Calculated properties

[r2SCAN] Rb6Zr3S2F16 (space group P1), middle dopant pair (remark: doubtful: it includes the strain energy of another functional's geometry): interaction energy of the pair (negative for attraction) = -2.824 eV
[MS0] Ba2Mg3Si4 (space group P-1): density of states within about 0.4 eV of the Fermi level = 0.212 states/eV per atom
[r2SCAN] Ge2SnTe4(110) surface (space group C2/m), film 11.6 angstroms in thickness: mean distance to the nearest neighbour = 2.745 Å, distance between the film's outermost nuclei = 11.11 Å, shortest distance between two atoms = 2.611 Å
[HSE06] RhPdCu6 (space group P4/mmm), neutral rhodium on the palladium site (RhPd), 32 atoms per supercell, pure elements as reference (remark: doubtful: it includes the strain energy of another functional's geometry): formation energy = 0.8 eV